{"formula": "MgCuP", "sg": "P4/nmm", "xc": "WC", "C33 [GPa]": 169.6, "C44 [GPa]": 60.54, "ν_VRH": 0.295}